{"formula": "CuInP2S6-type monolayer of AgBiP2Se6 in its polar form", "case": "the polar form is taken with its dipole pointing up, in an applied vertical field D/ε0, positive upward, atoms held fixed, steps are vacuum above minus below, without the applied field's own drop", "xc": "r2SCAN+rVV10", "remark": "not checked against measurements", "electrostatic potential step at -2 V/nm [mV]": -1036.3, "electrostatic potential step at -1 V/nm [mV]": -478.9, "electrostatic potential step at -0.4 V/nm [mV]": -144.6, "electrostatic potential step at 0 V/nm [mV]": 78.4, "electrostatic potential step at 0.4 V/nm [mV]": 301.2, "electrostatic potential step at 1 V/nm [mV]": 635.5}